With LAK on r2SCAN geometries, we obtain for In2O3 (Ia-3) with Nb on 3.12% of the In sites (9.5×10²⁰ cm⁻³) (periodic array of neutral dopants, site beside 6 O, at the undoped r2SCAN lattice, site symmetry 2, no spin-orbit coupling) (remark: not checked against measurements; another form is close in energy, and other methods may prefer it) an E_F − E_CBM of the pure host at equal electron concentration with a homogeneous compensating background charge of 1.660 eV.
Calculations on bond cleavage in gaseous WF5(NCO)⁻ yielding WF4(NCO)⁻ and a neutral F atom with ωB97M-V//ωB97X-D3(BJ) (remark: not checked against measurements) yield an E_diss at 0 K of 5.46 eV.
Calculations on a C atom (in CH3; bonded to 3 H, and to Hf of the surface) of reacted AlMe3 (split into C2H6Al (on Hf and O) and CH3 (on Hf)) on clean monoclinic HfO2(001) slab (coverage 0.95 per nm²) with r2SCAN ΔSCF on r2SCAN+rVV10 geometries (remark: not checked against measurements; the surface is metastable, as it has a lower form; other products may be lower) yield a ΔBE(C 1s) vs. C bonded to 3 H and Al in AlMe3(g) of -1.21 eV, an initial-state C 1s CLS (ref.: C bonded to 3 H and Al in gas-phase TMA, AlMe3) of 0.33 eV and a final-state (screening) part of the C 1s shift (relative to C bonded to 3 H and Al in gaseous AlMe3) of -1.54 eV.
With r2SCAN+rVV10, we obtain for (benzene)(1,3-cyclohexadiene)ruthenium adsorbed on bare Cu(111) (coverage 1.14 per nm², intact) a deformation energy of the substrate of 0.02 eV, a distortion energy of the adsorbate, E_dist,ads of 0.02 eV, an adsorbate-surface interaction energy E_int at the adsorbed geometry of -0.98 eV and a nonlocal correlation contribution to the adsorption energy (dispersion) of -0.64 eV.